First-principles data

Within optB88-vdW//rev-vdW-DF2, the reaction MoCp(CO)3* → MoCp(CO)2* + CO* on Mo(110) (remark: the same calculation in rev-vdW-DF2 missed its lab check) is found to have an activation energy from the adsorbed reactant of 0.46 eV. bond scission in adsorbed CH$_{2}$NH$_{2}$ yielding CHNH$_{2}$* + H* on the Si/Ti-terminated (131) plane of the C54 polymorph of TiSi$_{2}$ (Miller indices for a < b < c) was studied in rev-vdW-DF2 (remark: this method missed its lab check), where its activation energy from the adsorbed reactant equals 0.85 eV. dissociation of adsorbed CH$_{3}$CH into adsorbed CH$_{3}$C and an adsorbed H atom on Al-terminated γ-TiAl(110) was studied in RPBE//rev-vdW-DF2, where its activation energy from the adsorbed reactant equals 0.45 eV. Within r²SCAN+rVV10//rev-vdW-DF2, NH(a) → H(a) + N(a) on the Ir(111) surface with a preadsorbed NH layer of areal density 5.8 nm⁻² (in-plane cell area 1.03 nm²) (remark: the same calculation in rev-vdW-DF2 missed its lab check on clean surfaces' barriers; the layer rearranges into a higher form than its reference, and a lower one may exist) is found to have an activation energy from the adsorbed reactant of 0.98 eV, an E$_{a}$,rev (from separately adsorbed products) of 1.02 eV and a ΔΔE_TS (covered − clean, each vs. gas phase) of 0.64 eV. Within r²SCAN+rVV10//rev-vdW-DF2, the reaction cyclo[C(CH2CH3)CH2CH2CHCH]* → EtCpH* + H* on Si-terminated NiSi2(111) (EtCpH: 1-ethylcyclopentadiene) (remark: the same calculation in rev-vdW-DF2 missed its lab check; the barrier may be too low, as DFT didn't follow the whole path) is found to have an activation energy from the adsorbed reactant of 1.21 eV. Within RPBE//rev-vdW-DF2, the loss of one F atom from adsorbed CF$_{3}$C(O)O to the Rh(211) surface, leaving CF$_{2}$C(O)O* and F* is found to have an activation energy from the adsorbed reactant of 1.63 eV. the reaction SiClI3* → SiI3* + Cl* on Si-terminated TaSi2(10-12) was studied in rev-vdW-DF2 (remark: this method missed its lab check; the path may rise further; only an estimate, as no saddle converged; further bonds break past the saddle), where its activation energy from the adsorbed reactant equals 0.23 eV and its E$_{TS}$ − E(gas-phase reactant) equals -0.50 eV. Within rev-vdW-DF2, Rh(C$_{2}$H$_{5}$)F(ads) → RhF(ads) + C$_{2}$H$_{5}$(ads) on mixed-terminated (Al/Rh) RhAl(110) (remark: this method missed its lab check; further bonds break past the saddle) is found to have an activation energy from the adsorbed reactant of 0.83 eV. the elementary step CH$_{3}$C* → CH$_{3}$* + C* on IrAl(110) with mixed Al/Ir termination was studied in RPBE//rev-vdW-DF2, where its activation energy from the adsorbed reactant equals 2.11 eV. the reaction PH2* → PH* + H* on Mo/N-terminated β-Mo2N(001) was studied in optB88-vdW//rev-vdW-DF2 (remark: the same calculation in rev-vdW-DF2 missed its lab check; the saddle is mainly another motion than the bond's breaking), where its activation energy from the adsorbed reactant equals 0.06 eV. the reaction CCCCC* → CCCC* + C* on Si-terminated MnP-type RhSi(011) (axes b < a < c) was studied in optB88-vdW//rev-vdW-DF2 (remark: the same calculation in rev-vdW-DF2 missed its lab check), where its activation energy from the adsorbed reactant equals 1.88 eV. the reaction TaCl* → Ta* + Cl* on Al-terminated Al3Ta(110) was studied in r²SCAN+rVV10//rev-vdW-DF2 (remark: the same calculation in rev-vdW-DF2 missed its lab check), where its activation energy from the adsorbed reactant equals 1.19 eV. Within RPBE//rev-vdW-DF2, the dissociation of adsorbed SiH$_{2}$N(CH$_{3}$)$_{2}$ into adsorbed N(CH$_{3}$)$_{2}$ and SiH$_{2}$ on the Si-terminated Mo$_{3}$Si(110) surface (remark: further bonds break past the saddle) is found to have an activation energy from the adsorbed reactant of 0.78 eV. splitting of chemisorbed SiHCl into adsorbed SiH and a chlorine adatom on Si-terminated WSi$_{2}$(112) with the tetragonal structure was studied in RPBE//rev-vdW-DF2, where its activation energy from the adsorbed reactant equals 0.26 eV. Within rev-vdW-DF2, the reaction Ru(CH2C(CH)CH2)* → Ru* + CH2C(CH)CH2* on Ru/Si-terminated CsCl-type RuSi(110) (remark: this method missed its lab check) is found to have an activation energy from the adsorbed reactant of 1.56 eV. Within RPBE//rev-vdW-DF2, Al(C$_{2}$H$_{5}$)Br$_{2}$(ads) → AlBr$_{2}$(ads) + C$_{2}$H$_{5}$(ads) on mixed-terminated (Al/Sc) Al$_{3}$Sc(111) is found to have an activation energy from the adsorbed reactant of 1.03 eV and an E$_{TS}$ − E(gas-phase reactant) of 0.12 eV. Al(C$_{2}$H$_{5}$)$_{3}$F(ads) → Al(C$_{2}$H$_{5}$)$_{3}$(ads) + F(ads) on Al-terminated RuAl(100) was studied in r²SCAN+rVV10//rev-vdW-DF2 (remark: the same calculation in rev-vdW-DF2 missed its lab check; only an estimate, as no saddle converged), where its activation energy from the adsorbed reactant equals 0.42 eV. the reaction Al(N(CH3)2)F* → AlF* + N(CH3)2* on Al-terminated Al3Ti(110) was studied in optB88-vdW//rev-vdW-DF2 (remark: the same calculation in rev-vdW-DF2 missed its lab check), where its activation energy from the adsorbed reactant equals 0.95 eV. Within r²SCAN+rVV10//rev-vdW-DF2, the reaction HCN* → CN* + H* on Si-terminated tetragonal MoSi2(112) (remark: the same calculation in rev-vdW-DF2 missed its lab check; the surface itself rearranges) is found to have an activation energy from the adsorbed reactant of 1.33 eV. Within rev-vdW-DF2, HCHO(ads) → HCO(ads) + H(ads) on TiN(100) with mixed N/Ti termination (remark: this method missed its lab check) is found to have an activation energy from the adsorbed reactant of 1.30 eV and an E$_{TS}$ − E(gas-phase reactant) of 0.02 eV. Within optB88-vdW//rev-vdW-DF2, scission of surface-bound COH into surface-bound OH and a carbon adatom on Cu(111) (remark: the same calculation in rev-vdW-DF2 missed its lab check) is found to have an activation energy from the adsorbed reactant of 2.13 eV. Within optB88-vdW//rev-vdW-DF2, the reaction Ru(EtCp)(dmpd)* → Ru(EtCp)* + dmpd* on Ru(0001) precovered with 10.1 H per nm² (1.59 nm² cell, dmpd: 2,4-dimethylpentadienyl) (remark: the same calculation in rev-vdW-DF2 missed its lab check on clean surfaces' barriers; the search may have missed a lower arrangement of the layer; only an estimate, as no saddle converged; further bonds break past the saddle) is found to have an activation energy from the adsorbed reactant of 0.80 eV. the dissociation AlH$_{2}$(Me-amd)* → AlH$_{2}$* + Me-amd* on the Ni(111) surface (Me-amd: N,N'-dimethylacetamidinate) was studied in r²SCAN+rVV10//rev-vdW-DF2 (remark: the same calculation in rev-vdW-DF2 missed its lab check; a reactant or product has no intact minimum; further bonds break past the saddle), where its activation energy from the adsorbed reactant equals 0.95 eV and its E$_{TS}$ − E(gas-phase reactant) equals -1.48 eV. Ni(PF$_{3}$)$_{2}$(ads) → Ni(PF$_{3}$)(ads) + PF$_{3}$(ads) on mixed-terminated (Al/Ni) NiAl(110) was studied in r²SCAN+rVV10//rev-vdW-DF2 (remark: the same calculation in rev-vdW-DF2 missed its lab check), where its activation energy from the adsorbed reactant equals 0.54 eV.